DFT results

Mn$_4$AlC$_2$As (P-6m2), Zn$_\text{As}$, 1 in every 4 substituted by r2SCAN → density of electronic states g(E) within roughly 0.4 eV on either side of the Fermi level 0.470 states/eV per atom, spin polarization P close to the Fermi level -35.44 %, maximum atom-resolved spin moment 2.715 μB
HfCrPt6 (P4/mmm), Y substituting for Hf, 1 in 4 by PBEsol → a-axis lattice constant 3.939 Å, unit-cell edge length c 7.877 Å, average nearest-neighbor distance at the 12-coordinate dopant site 2.847 Å, atomic volume change ΔΩ/Ω$_0$ 0.669 %
Co-Pt compound Co$_3$Pt$_5$ (P4/mmm), (110) face, 7.6-Å-thick slab by r2SCAN → magnetization M 1.01 μ_B/atom
Ca$_3$N$_2$ (calcium nitride) (C2/m), (100) face, 4.9-Å-thick slab by HSE12s → theoretical energy gap 0.56 eV [lab value: bulk Ca3N2 (α, anti-bixbyite, Ia-3): band gap 1.55 eV]